According to r²SCAN, Sc3BeC2H2F (space group P63mc) has a rigidity modulus of 89 GPa and an elastic modulus of 214 GPa. According to r²SCAN, Au3IrOF4 (space group Cmmm) has a volume per atom of 18.6 Å^3/atom. According to r²SCAN, the (21-30) surface of YFe3Si2 (space group P6/mmm) has a surface energy γ of 2.15 J m-2. According to PBEsol, HfFeGaH (space group P4/nmm) has a volume per atom of 11.8 Å^3/atom. According to r²SCAN+U+rVV10, Ni2Mo2Cl11 (space group P-1) has a magnetic moment of 0.13 μB per atom. According to r²SCAN, YAu3O6 (space group C2/c) has a formation enthalpy of -1.12 eV per atom. At the r²SCAN+rVV10 level, InGaSe (space group P3m1) shows a magnetic moment of 0.00 μB per atom. At the r²SCAN+U level, Mn6Fe17O32 (space group C2/m) shows a magnetic moment of 0.98 μB per atom. At the r²SCAN+DMFT at 600 K with a fixed double counting, paramagnetic level, Hf2Nb2Mn6GaAl (space group R3m) shows a DMFT gap in the paramagnetic phase of 0.0 eV, a largest instantaneous local magnetic moment along one axis from DMFT of 2.28 Bohr magnetons and a largest long-time local moment (z component, paramagnetic DMFT) of 1.04 Bohr magnetons. According to r²SCAN+rVV10, the (100) surface of FeTe2 (space group Pa-3) has a work function of 4.66 eV. According to r²SCAN+rVV10, CoAl2S4 (space group I-42m) has a volume per atom of 20.2 Å^3/atom. At the r²SCAN+DMFT at 600 K with a fixed double counting, paramagnetic level, Co2Pd7Te6 (space group C2) (double counting: fixed, bands: r2scan, kelvin: 600) shows a largest long-time local moment (z component, paramagnetic DMFT) of 0.72 Bohr magnetons and a largest instantaneous local magnetic moment along one axis from DMFT of 1.57 Bohr magnetons. Experimentally, HfFe2 (MgCu2 type, Fd-3m) has a saturation moment per atom of 0.973 μB. According to r²SCAN, C14 HfFe2 has a maximum on-site magnetic moment of 2.56 Bohr magnetons, a magnetisation μ_0M of 0.98 T, a magnitude of the spin polarisation P at the Fermi energy of 15 % and a FM stabilisation energy against the most favourable competing order of 141 meV per magnetic atom. According to r²SCAN+rVV10, a (111)-oriented surface of Heusler Ba2HgSn has a surface energy γ of 0.57 J m-2. According to r²SCAN, BiPoONF2 (space group Pmm2) has a formation enthalpy of -1.15 eV per atom. According to r²SCAN+rVV10, a (101)-oriented surface of Cr2Te2S (space group Pbcn) has a surface energy γ of 0.73 J m-2. At the r²SCAN level, BeMnSiO4(OH) (space group P21/c) shows a maximum on-site magnetic moment of 3.22 Bohr magnetons, a magnetisation μ_0M of 0.00 T and a FM stabilisation energy against the most favourable competing order of -17 meV per magnetic atom. According to r²SCAN, VCrMn4Co6B6 (space group Pmm2) has a formation enthalpy of -0.37 eV per atom. At the r²SCAN level, Ca4VO5 (space group R-3m) shows a rigidity modulus of 89 GPa and an elastic modulus of 217 GPa. At the r²SCAN+U level, CsVF3 (space group R3m) shows a maximum on-site magnetic moment of 2.32 Bohr magnetons, a magnetisation μ_0M of 0.00 T and a FM stabilisation energy against the most favourable competing order of -39 meV per magnetic atom. At the r²SCAN level, Ba2LuO3(O2) (space group P4/mmm) (remark: the magnetic order is undecided) shows a maximum on-site magnetic moment of 0.33 Bohr magnetons, a magnetisation μ_0M of 0.08 T, a magnitude of the spin polarisation P at the Fermi energy of 100 % and a FM stabilisation energy against the most favourable competing order of 0.0 meV per magnetic atom. According to r²SCAN+rVV10, BiNbSb2Te6 (space group P1) has a volume per atom of 31.9 Å^3/atom. According to r²SCAN, a (110)-oriented surface of CrMnFeC (space group Pna21) has a surface energy γ of 2.20 J m-2. According to r²SCAN, Ti5Ge (space group Cmmm) has a magnetic moment of 0.00 μB per atom.